Simulation summary

According to r2SCAN with semicore states, an O atom (bonded to 2 Ga and 2 Zn at 1.94 to 2.05 Å) in amorphous 4:2:3 indium-gallium-zinc oxide (pristine structure from quench run 1) (remark: such values missed their lab check; a learned potential made the glass) has a C_Q(¹⁷O) of -1.88 MHz.